Simulation summary

Cd5Cu (space group Cmmm), at 2 GPa
functional: r²SCAN
longest distance from Cu to its first shell of neighbours: 3.015 Å
change in volume: -2.798 %

Ca<sub>3</sub>RhCu (space group P2<sub>1</sub>/m), -0.8% biaxial strain in the (100) plane
functional: r²SCAN
longest distance from Cu to its first shell of neighbours: 2.334 Å
strain normal to the (100) plane: 0.875 %

Rh<sub>3</sub>PtCu<sub>4</sub> (space group P2/m), at 4 GPa
functional: r²SCAN
longest distance from Cu to its first shell of neighbours: 2.683 Å
change in volume: -1.783 %

Cu3AgZn2Si2Te8 (space group C2), +1% biaxial strain in the (010) plane
functional: r²SCAN
longest distance from Cu to its first shell of neighbours: 2.584 Å
strain normal to the (010) plane: -1.167 %

IrNi4CuAl4 (space group Cm), +3% biaxial strain in the (100) plane
functional: GGA-PBEsol
longest distance from Cu to its first shell of neighbours: 2.854 Å

Sr2Cu2ZrSe5 (space group C2/m), -1.5% uniaxial strain along [010]
functional: r²SCAN
longest distance from Cu to its first shell of neighbours: 2.455 Å
mean transverse strain: 0.390 %

CuPtNi<sub>2</sub>Al<sub>2</sub> (space group Amm2), +1.6% uniaxial strain along [001]
functional: r²SCAN
longest distance from Cu to its first shell of neighbours: 2.675 Å
mean transverse strain: -0.588 %

triclinic CuWO<sub>4</sub> (space group P-1), +2% uniaxial strain along [001]
functional: r²SCAN
longest distance from Cu to its first shell of neighbours: 2.005 Å
mean transverse strain: -0.388 %

CuBi (space group Pmma), -2% biaxial strain in the (001) plane
functional: r²SCAN+D3(BJ)
longest distance from Cu to its first shell of neighbours: 3.178 Å
strain normal to the (001) plane: 1.441 %

HfTi2Cu4Si4 (space group Imm2), +0.5% biaxial strain in the (010) plane
functional: r²SCAN
longest distance from Cu to its first shell of neighbours: 2.464 Å
strain normal to the (010) plane: -0.442 %

CuInTe<sub>2</sub> (space group Pmn2<sub>1</sub>), +1.5% biaxial strain in the (001) plane
functional: r²SCAN
longest distance from Cu to its first shell of neighbours: 2.657 Å
strain normal to the (001) plane: -1.840 %

Ni<sub>3</sub>Cu<sub>3</sub>Ga<sub>2</sub> (space group Pmmm), +1.5% biaxial strain in the (010) plane
functional: r²SCAN
longest distance from Cu to its first shell of neighbours: 2.575 Å
strain normal to the (010) plane: -1.823 %

Ru<sub>2</sub>AgCu<sub>3</sub> (space group Amm2)
functional: r²SCAN
longest distance from Cu to its first shell of neighbours: 2.881 Å

Au<sub>7</sub>AgCuSn<sub>3</sub> (space group Imm2)
functional: r²SCAN
longest distance from Cu to its first shell of neighbours: 2.984 Å

Cu<sub>2</sub>CdSiSe<sub>2</sub>Te<sub>2</sub> (space group Fmm2), -2.25% biaxial strain in the (100) plane
functional: HSE
longest distance from Cu to its first shell of neighbours: 2.557 Å
strain normal to the (100) plane: 1.936 %

Cu<sub>2</sub>SnTe<sub>3</sub> (space group Imm2)
functional: r²SCAN
longest distance from Cu to its first shell of neighbours: 2.587 Å

AgCuAu<sub>2</sub>Sn<sub>2</sub> (space group Immm), -2% uniaxial strain along [100]
functional: r²SCAN
longest distance from Cu to its first shell of neighbours: 3.082 Å
mean transverse strain: 0.836 %

Pd<sub>6</sub>CuAuIn<sub>2</sub> (space group P-1)
functional: r²SCAN
longest distance from Cu to its first shell of neighbours: 3.022 Å

Y<sub>3</sub>Cu<sub>4</sub>Ge<sub>4</sub> (space group Immm)
functional: r²SCAN
longest distance from Cu to its first shell of neighbours: 2.607 Å

orthorhombic BaCu<sub>2</sub>Se<sub>2</sub>
functional: r²SCAN
longest distance from Cu to its first shell of neighbours: 2.738 Å

CrCu3 (space group Pmmn), -1% biaxial strain in the (001) plane
functional: GGA-PBEsol
longest distance from Cu to its first shell of neighbours: 2.629 Å
strain normal to the (001) plane: 0.964 %

C<sub>10</sub>H<sub>12</sub>Br<sub>2</sub>CuN<sub>4</sub>O<sub>2</sub> (space group P-1), at 1 GPa
functional: r²SCAN+D3(BJ)
longest distance from Cu to its first shell of neighbours: 2.006 Å
change in volume: -6.058 %

CuMnO2 (space group P-1), -1% uniaxial strain along [100]
functional: r²SCAN
longest distance from Cu to its first shell of neighbours: 1.833 Å
mean transverse strain: 0.267 %

Cu<sub>4</sub>P<sub>3</sub>S<sub>4</sub> (space group P-1), -2.4% biaxial strain in the (001) plane
functional: r²SCAN
longest distance from Cu to its first shell of neighbours: 2.921 Å
strain normal to the (001) plane: 2.282 %

Sr<sub>2</sub>Cu<sub>2</sub>O<sub>5</sub> (space group Pbam), -2.4% uniaxial strain along [100]
functional: r²SCAN
longest distance from Cu to its first shell of neighbours: 2.065 Å
mean transverse strain: 0.666 %

La<sub>2</sub>Cu<sub>2</sub>O<sub>5</sub> (space group Pbam), -2.4% biaxial strain in the (001) plane
functional: r²SCAN
longest distance from Cu to its first shell of neighbours: 1.978 Å
strain normal to the (001) plane: 1.605 %

Cu<sub>2</sub>CoI<sub>4</sub> (space group Fmm2), +0.75% biaxial strain in the (001) plane
functional: r²SCAN
longest distance from Cu to its first shell of neighbours: 2.613 Å
strain normal to the (001) plane: -0.889 %

Sr<sub>2</sub>CuF<sub>6</sub> (space group Cmce), -1% uniaxial strain along [100]
functional: r²SCAN
longest distance from Cu to its first shell of neighbours: 1.890 Å
mean transverse strain: 0.352 %

AgCu (space group P21/m), -1.5% uniaxial strain along [001]
functional: r²SCAN
longest distance from Cu to its first shell of neighbours: 2.953 Å
mean transverse strain: 0.605 %

Co2Pt2Cu3 (space group C2/m), +1.5% biaxial strain in the (001) plane
functional: GGA-PBEsol
longest distance from Cu to its first shell of neighbours: 2.708 Å
strain normal to the (001) plane: -1.313 %

NaCuMnSe<sub>2</sub> (space group Cm), +0.8% biaxial strain in the (001) plane
functional: r²SCAN
longest distance from Cu to its first shell of neighbours: 2.934 Å
strain normal to the (001) plane: -0.568 %

IrCu<sub>2</sub>Al<sub>4</sub> (space group Cmmm), at 4.5 GPa
functional: r²SCAN
longest distance from Cu to its first shell of neighbours: 3.019 Å
change in volume: -2.802 %